Computed values

At the r²SCAN level, ordered Al₀.₅Ga₀.₅P₀.₇₅As₀.₂₅ in Pm (remark: doubtful) shows a mean electron effective mass of 0.30 m_e.
At the GGA-PBEsol level, ordered In₀.₅Ga₀.₂₅Al₀.₂₅As₀.₇₅P₀.₂₅ in Cm (+2.4% (001) biaxial strain, out-of-plane dimension fixed) (remark: doubtful: the gap is so narrow that the bands may be inverted) shows a mean electron effective mass of 0.02 m_e.
According to mBJ, Ge2 O6 Ta1 Y1 in Fm3̄m has a mean electron effective mass of 0.37 m_e.
At the PW91 level, SrCaTi2O6 in Cmcm (remark: doubtful) shows a mean electron effective mass of 0.69 m_e.